Calculated properties

formula & case & method & remark & core-level Hf 4f7/2 binding-energy shift (relative to the substrate's own line) [eV] \\
\hline
hydroxylated monoclinic HfO$_2$(-111) slab carrying 2.3 terminal OH groups, 2.3 bridging OH groups and 2.3 H$_2$O molecules per square nanometer of surface & surface Hf atom (bonded to 6 O, and to N of the adsorbate; 1.9 Å below the adsorbate-free surface's top heavy atom) beside intact adsorbed Hf(NEtMe)4, at a coverage of 0.76/nm² & PBEsol ΔSCF on r2SCAN+rVV10 geometries & its lab check passed, but had no case like this; at best metastable, as a reacted form is lower; a bond of the surface opens; less sure for a transition metal in a compound & 0.08 \\